First-principles data

clean monoclinic HfO<sub>2</sub>(001) slab, Si atom (bonded to 4 F, and to O of the surface) of intact adsorbed SiF4, coverage 0.95 per nm² by r2SCAN+rVV10 (remark: the surface is metastable, as it has a lower form; at best metastable, as a reacted form is lower; a bond of the surface opens) → minimum Si–F bond length 1.56 Å, d<sub>max</sub>(Si–F) 1.72 Å, adsorbate–surface Si–O bond length 1.64 Å, vertical distance above the highest heavy atom of the adsorbate-free surface 1.0 Å